vdW-DF2 run on orthorhombic LaInO3 [Pnma] finished: energy of formation = -2.76 eV per atom
vdW-DF2 run on cubic Li2ZnGe [F-43m] finished: energy of formation = -0.31 eV per atom
BLYP run on cubic Laves phase LaPt2 finished: energy of formation = -1.13 eV per atom
vdW-DF2 run on orthorhombic IrSe2 [Pnma] finished: energy of formation = -0.29 eV per atom
GGA-PBE run on orthorhombic NaBaP3O9 [P2_12_12_1] finished: energy of formation = -2.42 eV per atom
HSEsol run on β-LiAl [Fd-3m] finished: energy of formation = -0.21 eV per atom [observed: formation enthalpy = -13 kcal/mol (298 K)]
HSE06+D3 run on YAl2 [Fd-3m] finished: energy of formation = -0.63 eV per atom [observed: formation enthalpy = -151 kJ/mol, or -0.523 eV/atom (298 K)]
OFR2 run on CsCl-type TmZn finished: energy of formation = -0.38 eV per atom
r²SCANh run on orthorhombic CuSe3Br [Pmna] finished: energy of formation = -0.22 eV per atom
BEEF-vdW run on orpiment (As2S3) [P21/c] finished: energy of formation = -0.15 eV per atom [observed: formation enthalpy = -91.6 kJ/mol (orpiment, 298.15 K)]
vdW-DF3-opt2 run on tetragonal AgAlTe2 [I-42d] finished: energy of formation = -0.31 eV per atom
optB88-vdW run on rock-salt AgF [Fm-3m] finished: energy of formation = -1.05 eV per atom [observed: formation enthalpy = -204.6 kJ/mol (rock salt (B1), 298.15 K)]
PET-MAD (a learned potential that was trained on r²SCAN), at its own relaxed structure and not DFT's run on cryolite (Na3AlF6) finished: energy of formation = -3.42 eV per atom [observed: formation enthalpy = -3297 kJ/mol, or -3.417 eV/atom (cryolite, monoclinic, 298 K)]
r²SCAN run on orthorhombic Sr2Bi2O5 [Pnma] finished: energy of formation = -2.13 eV per atom
vdW-DF-cx run on L12 TaRh3 [Pm-3m] finished: energy of formation = -0.62 eV per atom
revPBE run on CsCeCdSe3 [Cmcm] finished: energy of formation = -1.35 eV per atom